Simulation summary

Within RPBE on r2SCAN+rVV10 geometries, (001)-oriented polar orthorhombic Hf0.5Zr0.5O2 (space group Pca2_1) between short-circuited nitrogen-terminated TiN(111) electrodes (film: 8 cation layers of ordered alloy, electrodes: rock-salt TiN strained to film, model: abrupt and single-domain, P reference: cubic fluorite, top interface: 1/2 O added per outermost cation, P direction: away from top) (remark: not checked against measurements; an electrode reconstructed; an electrode reconstructed in the reference capacitor) is found to have a shift in the top-electrode electron injection barrier, referenced to the stoichiometric interface of 0.41 eV.
a shorted capacitor of polar (Pca21) ZrO2 (001) between Mo(110) electrodes (8 cation planes thick, bcc Mo strained to fit the film, abrupt single-domain model, polarization counted from cubic fluorite, with 1/2 N added for each outermost cation at its top interface, polarized toward the top interface) was studied in LDA on r2SCAN+rVV10 geometries (remark: not checked against measurements), where its shift in the top-electrode electron injection barrier, referenced to the stoichiometric interface equals -0.46 eV.
a shorted parallel-plate capacitor made of (0001)-oriented WZ Al0.67Sc0.33N and (111)-oriented, titanium-terminated TiN electrodes (8 cation planes thick, ordered alloy with zigzag chains of the rarer cation, rock-salt TiN strained to fit the film, single domain, with 1/3 F added for each outermost cation at its top interface, polarized toward the top interface) was studied in RPBE on r2SCAN+rVV10 geometries (remark: not checked against measurements; the electrode is strained by up to 5.6%), where its shift in the top-electrode electron injection barrier, referenced to the stoichiometric interface equals -0.49 eV.